crystal; symmetry; case; method; remark; result
Al3Co4Ga3Pt2; Pmmm, orthorhombic; (1,1) superlattice; r2SCAN; -; near-Fermi-level density of states (DOS, window half-width ≈ 0.4 eV) 0.361 states/eV per atom
CaNRhSi; P4/nmm, tetragonal; -; r2SCAN; -; near-Fermi-level density of states (DOS, window half-width ≈ 0.4 eV) 0.161 states/eV per atom
GeIr4Sc2Sn; P4/mmm, tetragonal; (1,1) superlattice; AM05; -; near-Fermi-level density of states (DOS, window half-width ≈ 0.4 eV) 0.256 states/eV per atom
PbGe3C; Imm2; -; r2SCAN-L; doubtful; near-Fermi-level density of states (DOS, window half-width ≈ 0.4 eV) 0.260 states/eV per atom
C15 Co2Nb; Fd-3m, cubic; -; PBEsol+SOC; -; near-Fermi-level density of states (DOS, window half-width ≈ 0.4 eV) 1.542 states/eV per atom
LaIrAs; I41md; -; MS0; -; near-Fermi-level density of states (DOS, window half-width ≈ 0.4 eV) 0.610 states/eV per atom
CrRh5; P4/mmm; -; PBEsol; -; near-Fermi-level density of states (DOS, window half-width ≈ 0.4 eV) 1.199 states/eV per atom
W2C3; Cmcm; -; PBEsol; -; near-Fermi-level density of states (DOS, window half-width ≈ 0.4 eV) 0.355 states/eV per atom
L10 IrTa; -; -; HSE06; -; near-Fermi-level density of states (DOS, window half-width ≈ 0.4 eV) 0.589 states/eV per atom
PtAlIn; P4/nmm; 1 + 1 superlattice; r2SCAN+SOC; -; near-Fermi-level density of states (DOS, window half-width ≈ 0.4 eV) 0.367 states/eV per atom
AlAuPt; Cmme, orthorhombic; (2,2) superlattice; HSE06; -; "near-Fermi-level density of states (DOS, window half-width ≈ 0.4 eV) 0.223 states/eV per atom; modulus of rigidity (Hill average) 30.36 GPa; E_Hill 85.89 GPa; νH 0.415; longitudinal acoustic velocity (polycrystalline average) 3.732 km/s; shear sound speed (polycrystalline) 1.424 km/s"
GeS2Sc3; Immm, orthorhombic; -; LDA; -; near-Fermi-level density of states (DOS, window half-width ≈ 0.4 eV) 0.346 states/eV per atom
CNb2; P-3m1, trigonal; -; PBEsol+SOC; -; near-Fermi-level density of states (DOS, window half-width ≈ 0.4 eV) 0.521 states/eV per atom
PtZn3; I4/mmm, tetragonal; -; vdW-DF3-opt2; -; near-Fermi-level density of states (DOS, window half-width ≈ 0.4 eV) 0.235 states/eV per atom
Li2RuIrNi2Ga2; P-4m2; 1 + 1 superlattice; LDA; -; near-Fermi-level density of states (DOS, window half-width ≈ 0.4 eV) 0.706 states/eV per atom
Ru2Si; Pnma, orthorhombic; -; r2SCAN+D3(BJ); -; near-Fermi-level density of states (DOS, window half-width ≈ 0.4 eV) 0.732 states/eV per atom
A15 W3Si; Pm-3n; -; PBEsol; -; near-Fermi-level density of states (DOS, window half-width ≈ 0.4 eV) 0.434 states/eV per atom
CdGeSSeSn2Te2; Pm, monoclinic; (2,2) superlattice; r2SCAN+rVV10; -; near-Fermi-level density of states (DOS, window half-width ≈ 0.4 eV) 0.131 states/eV per atom
NY3Zn; P4/mmm, tetragonal; -; TPSS; -; near-Fermi-level density of states (DOS, window half-width ≈ 0.4 eV) 0.873 states/eV per atom
Ag2BiPSr2; P3m1, trigonal; -; PBEsol; -; near-Fermi-level density of states (DOS, window half-width ≈ 0.4 eV) 0.172 states/eV per atom
Mn2SiV; F-43m, cubic; -; HSE06; doubtful; "near-Fermi-level density of states (DOS, window half-width ≈ 0.4 eV) 0.199 states/eV per atom; spin polarization ratio near the Fermi energy -76.68 %; largest local magnetic moment (spin contribution) 3.574 Bohr magnetons"
Pu2Ir3Rh3B4; P6/mmm; 1 + 1 superlattice; PBEsol+SOC; -; "near-Fermi-level density of states (DOS, window half-width ≈ 0.4 eV) 0.861 states/eV per atom; largest local magnetic moment (spin contribution) 4.732 Bohr magnetons; largest orbital moment magnitude on any atom 2.990 Bohr magnetons"
A15 Nb3Sn; Pm-3n, cubic; -; PBEsol; -; near-Fermi-level density of states (DOS, window half-width ≈ 0.4 eV) 1.184 states/eV per atom
AlInSe2; Pmmm, orthorhombic; (3,3) superlattice; HSE06; -; near-Fermi-level density of states (DOS, window half-width ≈ 0.4 eV) 0.208 states/eV per atom